Formula  System  Method  Remark  Shortest non-bonded adsorbate N to surface F distance [Å]  Largest N-O bond length change, adsorbed minus free molecule [Å]
NO adsorbed on fluorinated anatase TiO2(101), with 5.2 terminal F and 5.2 bridging F per nm²  coverage 0.86 per nm², intact  r2SCAN+rVV10  the gap nearly closes, so it's sensitive to the cell and method  2.82  -0.028